rock salt GaN with Ca on 25% of the cation sites and Ta on 12.5% of the cation sites, stress-free, one quasi-random Ga30Ca12Ta6N48 cell by PBEsol (remark: the same calculation in r2SCAN+rVV10 missed its lab check) => energy relative to the wurtzite phase 245.6 meV per formula unit
(Ca, Ti) co-doped layered hexagonal AlN with 8.33% Ca and 8.33% Ti on the cation sites, layers held flat, σ = 0, single SQS configuration, Al40Ca4Ti4N48 by r²SCAN (remark: not checked against measurements) => energy relative to the wurtzite phase 190.5 meV per formula unit
B3-type Al0.67Sc0.33N with In at 8.33% cation-site occupancy, σ = 0, single SQS configuration, Al28Sc16In4N48 by r2SCAN+rVV10 (remark: not checked against measurements) => energy relative to the wurtzite phase 94.9 meV per formula unit
nonpolar layered hexagonal Al0.67Sc0.33N in which the layers are held flat, beryllium substitutes for 18.8% of the cations and 6.25% of the nitrogen sites are left empty to compensate, σ = 0, single SQS configuration, Al23Sc16Be9N45 by HSE06 on r2SCAN+rVV10 geometries (remark: not checked against measurements) => energy relative to the wurtzite phase 77.7 meV per formula unit
zinc blende ZnO, at zero stress by PBEsol (remark: not checked against measurements) => energy relative to the wurtzite phase 14.0 meV per formula unit
zinc blende GaN with Lu on 8.33% of the cation sites, stress-free, one quasi-random Ga44Lu4N48 cell by r2SCAN+rVV10 (remark: not checked against measurements) => energy relative to the wurtzite phase 23.4 meV per formula unit
B3-type AlN with Er at 41.7% cation-site occupancy, σ = 0, single SQS configuration, Al28Er20N48 by LDA (remark: not checked against measurements) => energy relative to the wurtzite phase 100.4 meV per formula unit
zinc blende AlN, at zero stress by r²SCAN (remark: not checked against measurements) => energy relative to the wurtzite phase 48.3 meV per formula unit
B3-type AlN with B at 16.7% cation-site occupancy, σ = 0, single SQS configuration, Al40B8N48 by r²SCAN (remark: not checked against measurements) => energy relative to the wurtzite phase 67.7 meV per formula unit
B3-type ZnO with Sr at 25% cation-site occupancy, σ = 0, single SQS configuration, Zn36Sr12O48 by r²SCAN (remark: not checked against measurements) => energy relative to the wurtzite phase 48.7 meV per formula unit
rocksalt (RS) Al0.75Sc0.25N supercell with 6.25 substitutional Ca atoms per 100 cation sites and 2.08 compensating vacancies per 100 N sites, σ = 0, single SQS configuration, Al33Sc12Ca3N47 by HSE06 on r2SCAN+rVV10 geometries (remark: the same calculation in r2SCAN+rVV10 missed its lab check) => energy relative to the wurtzite phase 155.4 meV per formula unit
zinc blende Al0.83Sc0.17N with Y on 8.33% of the cation sites, stress-free, one quasi-random Al36Sc8Y4N48 cell by HSE06 on r2SCAN+rVV10 geometries (remark: not checked against measurements) => energy relative to the wurtzite phase 94.5 meV per formula unit
(Mg, Hf)-codoped Al0.67Sc0.33N in the rocksalt structure (8.33% and 8.33% of cation sites, respectively), σ = 0, single SQS configuration, Al24Sc16Hf4Mg4N48 by r2SCAN+rVV10 (remark: this method missed its lab check) => energy relative to the wurtzite phase 1.4 meV per formula unit
(Zn, V) co-doped layered hexagonal AlN with 16.7% Zn and 8.33% V on the cation sites, layers held flat, σ = 0, single SQS configuration, Al36Zn8V4N48 by r2SCAN+rVV10 (remark: not checked against measurements; a structure wasn't relaxed in its final electronic state; a structure has almost no gap, so the k-mesh may be too coarse) => energy relative to the wurtzite phase 222.4 meV per formula unit
B3-type GaN with Gd at 41.7% cation-site occupancy, σ = 0, single SQS configuration, Ga28Gd20N48 by r²SCAN (remark: not checked against measurements) => energy relative to the wurtzite phase 70.1 meV per formula unit
zinc- and oxygen-doped cubic rocksalt GaN (2.08% of cation sites and 2.08% of anion sites, respectively), σ = 0, single SQS configuration, Ga47ZnN47O by LDA (remark: the same calculation in r2SCAN+rVV10 missed its lab check) => energy relative to the wurtzite phase 860.0 meV per formula unit